First-principles data

## isolated TiO₂(112) slab of 6 cation layers cleaved from bulk anatase (I41/amd), 1 substitutional (NH)_O per 29 Å² of each surface
HSE06 on r²SCAN+rVV10 geometries results
remark: not checked against measurements; these methods wrongly put other TiO2 phases below rutile
energy relative to the bulk rutile (P42/mnm) phase and free NH3 and H2O at 0 K: 346.2 meV per cation
E_rel of the parent bulk (ref. bulk rutile, P42/mnm): -91.7 meV per cation